(0 0 1)-oriented Pd4P surface in I41/a, film 8.3 angstroms in thickness by hybrid DFT (HSE06) → electronic density of states near the Fermi level (within about 0.2 eV) 0.326 states/eV per atom
(1 0 0)-oriented Ag2AuVS4 surface in I-42m, film 11.1 angstroms in thickness by hybrid DFT (HSE06) → conduction band minimum below the vacuum level 5.28 eV
TiTaMoRh in F-43m, (110) surface, 11.1 Å film by HSEsol+SOC → computed bandgap energy 0.00 eV
LiH2AsOF6 in Imma, neutral F vacancy (site 1 of 2), 44-atom cell, from the pure elements by SevenNet-0 (machine-learned potential) → formation energy E_f 3.22 eV
BeCdGe2As4 in I-4, In substituting for Cd, 1 in 5 by PBEsol+D3(BJ) → computed widest DOS gap near the Fermi level EF 0.305 eV, computed HOMO-LUMO energy gap ΔEHL 0.000 eV
Cs3MnI5 in I4/mcm by DFT (PBEsol) → maximum spin magnetic moment on a single atom 4.309 Bohr magnetons
Fe5B2Si in Fmmm by DFT (r2SCAN) → electronic density of states near the Fermi level (within about 0.4 eV) 0.558 states/eV per atom, spin polarization ratio near the Fermi energy -39.76 %, maximum spin magnetic moment on a single atom 2.467 Bohr magnetons
Sr4SnP in P4/mmm by SevenNet-0 (machine-learned potential) → E_f -0.76 eV per atom
NpIrSn in P-62m, bismuth dopant on a tin site (Bi_Sn), 1 of 9 replaced by DFT (PBEsol) → energy of substitution 0.85 eV
(11-20)-oriented BaAgP surface in P63/mmc, film 6.6 angstroms in thickness by r²SCAN+SOC → surface energy σ 0.87 J/m2
(1 0 0)-oriented TaNbSn surface in I4mm, film 5.3 angstroms in thickness by DFT (LDA) → electronic density of states near the Fermi level (within about 0.2 eV) 0.976 states/eV per atom
MgSnIn4S8 in R3m by DFT (r2SCAN) → lattice parameter a 7.794 Å, c 18.95 Å
(0 1 0)-oriented ScAgF4 surface in P21/c, film 5.2 angstroms in thickness by DFT (r2SCAN) (remark: doubtful: it includes the strain energy of another functional's geometry) → surface energy σ 0.32 J/m2
MgCoZn12 in C2/m by DFT (PBEsol) → volume per atom 14.1 Å^3/atom
(0 1 0)-oriented Au6Ag2In surface in C2/m, film 8.3 angstroms in thickness by HSE12s → computed bandgap energy 0.00 eV
Pt7PdGe3Si5 in Pm, neutral Ge vacancy (next to 2 Ge, 2 Pd and 4 Pt), 32-atom cell by DFT (r2SCAN) → electronic density of states near the Fermi level (within about 0.4 eV) 0.232 states/eV per atom